Formula	System	Functional	Remark	Result
methylated amorphous SiO₂ with 2.8 × 10¹⁴ Si-CH₃/cm² and 1.4 × 10¹⁴ OH/cm² (SiOCH model)	reaction C-H* + RuO4 → C-(RuO4·H)* at a full inhibitor layer of butanoic acid (bound by nPrCOOH + OH* → C4H7O2* + H2O; 0.7 per nm²), 1.45 nm² periodic slab, gas held at 10 Pa	transition-state theory on ωB97M-V//r2SCAN+rVV10	not checked against measurements; its electronic state is in doubt; one patch of a glass that a learned potential made; the slab may have a lower form; with estimated vibrations	log10 of the site-normalized net reaction rate in s⁻¹ at 150 °C, with competing channels neglected -9.6; log10 of the site-normalized net reaction rate in s⁻¹ at 250 °C, with competing channels neglected -7.7; log10 of the site-normalized net reaction rate in s⁻¹ at 350 °C, with competing channels neglected -6.4
a-Si₃N₄ with 4.3 NH₂/nm² and 4.3 NH/nm²	reaction [C5H9O2]* + HfCp(NMe2)3 → NMe2* + [C5H9O2]Hf(C5H5)(NMe2)2 (HfCp(NMe2)3 = (cyclopentadienyl)tris(dimethylamido)hafnium) at a full inhibitor layer of pivalic acid (bound by tBuCOOH + NH2* → C5H9O2* + NH3; 3.4 per nm²), less one molecule per cell,, 1.16 nm² periodic slab, gas held at 10 Pa	transition-state theory on r2SCAN+rVV10	not checked against measurements; from a constrained structure, not a true saddle; its edge-sharing tetrahedra may be unusually reactive; one patch of a glass that a learned potential made; the final products' energy is unknown; the slab has a lower form; with estimated vibrations	log10 of the site-normalized net reaction rate in s⁻¹ at 150 °C, with competing channels neglected -48.1; log10 of the site-normalized net reaction rate in s⁻¹ at 250 °C, with competing channels neglected -39.7; log10 of the site-normalized net reaction rate in s⁻¹ at 350 °C, with competing channels neglected -34.0
bare W(110) surface	reaction [S]* + Hf(OiPr)4 → OiPr* + [S]Hf(OiPr)3* (Hf(OiPr)4 = tetraisopropoxohafnium) at a full inhibitor layer of butanethiol (bound by BuSH → C4H9* + S* + ½ H2; 2.7 per nm²), 1.48 nm² periodic slab, gas held at 10 Pa	transition-state theory on rev-vdW-DF2//r2SCAN+rVV10	not checked against measurements; an unconfirmed saddle; its electronic state is in doubt; the product can fall back, so it assumes a further step that takes 1 s; with estimated vibrations	log10 of the site-normalized net reaction rate in s⁻¹ at 150 °C, with competing channels neglected -21.0; log10 of the site-normalized net reaction rate in s⁻¹ at 250 °C, with competing channels neglected -20.6; log10 of the site-normalized net reaction rate in s⁻¹ at 350 °C, with competing channels neglected -20.3
bare Ru(0001)	reaction MoO2Cl2 → MoO2Cl* + Cl* at a full inhibitor layer of trimethoxy(propyl)silane (bound by Si(nPr)(OMe)3 → SiC6H15O3* + ½ H2; 1.9 per nm²), less one molecule per cell,, 1.57 nm² cell, gas at 10 Pa	transition-state theory on optB88-vdW//r2SCAN+rVV10	not checked against measurements; an upper limit; with estimated vibrations	log10 of the site-normalized net reaction rate in s⁻¹ at 250 °C, with competing channels neglected 4.2; log10 of the site-normalized net reaction rate in s⁻¹ at 400 °C, with competing channels neglected 4.2; log10 of the site-normalized net reaction rate in s⁻¹ at 550 °C, with competing channels neglected 4.1
amorphous Al₂O₃ film surface with an areal OH density of 7.2/nm²	reaction O-H* + Hf(NMe2)4 → O-Hf(NMe2)3* + HNMe2 (Hf(NMe2)4 = tetrakis(dimethylamido)hafnium) at a full inhibitor layer of acetylacetone (enol) (bound by Hacac + OH* → C5H7O2* + H2O; 3.6 per nm²), less one molecule per cell,, 1.11 nm² periodic slab, gas held at 10 Pa	transition-state theory on optB88-vdW//r2SCAN+rVV10	not checked against measurements; an unconfirmed saddle; one patch of a glass that a learned potential made; the separated products may be too high; the slab has a lower form; with estimated vibrations	log10 of the site-normalized net reaction rate in s⁻¹ at 150 °C, with competing channels neglected -12.7; log10 of the site-normalized net reaction rate in s⁻¹ at 250 °C, with competing channels neglected -11.7; log10 of the site-normalized net reaction rate in s⁻¹ at 350 °C, with competing channels neglected -11.1
amorphous HfO₂ film surface with an areal OH density of 6.7/nm²	reaction C5H13O3Si* + H* → C5H14O3Si at a full inhibitor layer of trimethoxy(propyl)silane (bound by Si(nPr)(OMe)3 + H* → SiC5H13O2* + CH4O; 2.5 per nm²), lateral cell area: 1.19 nm²	transition-state theory on HSE06-D3(BJ)//r2SCAN+rVV10	r2SCAN+rVV10 missed its lab check on layers' densities and losses; a higher saddle may lie on the way; one patch of a glass that a learned potential made; the loss may only thin the layer	log10 of the site-normalized net reaction rate in s⁻¹ at 150 °C, with competing channels neglected -3.2; log10 of the site-normalized net reaction rate in s⁻¹ at 250 °C, with competing channels neglected 1.6; log10 of the site-normalized net reaction rate in s⁻¹ at 350 °C, with competing channels neglected 4.8; log10 of the site-normalized net reaction rate in s⁻¹ at 450 °C, with competing channels neglected 6.8
hydroxylated monoclinic ZrO2(-111), with 4.5 bridging OH per nm²	reaction O-[C3H9Si]* + HfCl4 → O-HfCl3* + [C3H9Si]Cl at a full inhibitor layer of (dimethylamino)trimethylsilane (bound by SiMe3(NMe2) + H* → SiC3H9* + C2H7N; 3.0 per nm²), 1.33 nm² cell, gas at 10 Pa	transition-state theory on optB88-vdW//r2SCAN+rVV10	not checked against measurements; from a constrained structure, not a true saddle; the top may be a constrained point on the way into the layer; with estimated vibrations	log10 of the site-normalized net reaction rate in s⁻¹ at 150 °C, with competing channels neglected -7.3; log10 of the site-normalized net reaction rate in s⁻¹ at 250 °C, with competing channels neglected -5.9; log10 of the site-normalized net reaction rate in s⁻¹ at 350 °C, with competing channels neglected -4.9